r2SCAN predicts that ScPdZn3 [Pm-3m] has an imaginary part of the interband dielectric function at 0.5 eV of 133, an imaginary part of the interband dielectric function at 0.75 eV of 70, an imaginary part of the interband dielectric function at 1 eV of 47, an imaginary part of the interband dielectric function at 1.25 eV of 36, an imaginary part of the interband dielectric function at 1.5 eV of 19 and an imaginary part of the interband dielectric function at 2 eV of 9.6.
r2SCAN predicts that La$_{5}$Ge$_{2}$C$_{2}$ [Pbam] has an occupation n_4p per Ge atom of 3.1, a normalized first moment of the occupied Ge 4p projected density of states about E$_{F}$ of -1.58 eV, an occupation n_2p per C atom of 3.0 and a normalized first moment of the occupied C 2p projected density of states about E$_{F}$ of -3.90 eV.
r²SCAN+rVV10 gives Cs$_{3}$Cd$_{2}$Br$_{5}$Cl$_{2}$ [I4/mmm] a hole effective mass in the ab plane of 1.9 mₑ.
r²SCAN+U predicts that Ag$_{2}$Cu$_{2}$AsO$_{6}$ [C2/m] has a silver electric field gradient (V$_{zz}$) of -11.2 ×10²¹ V/m², a (V$_{xx}$ − V$_{yy}$)/V$_{zz}$ at the Ag site of 0.39, a copper electric field gradient (V$_{zz}$) of -15.0 ×10²¹ V/m², a (V$_{xx}$ − V$_{yy}$)/V$_{zz}$ at the Cu site of 0.17, a Cu NQCC (absolute value) of 80.0 MHz and a highest nuclear quadrupole resonance frequency of copper of 40.2 MHz.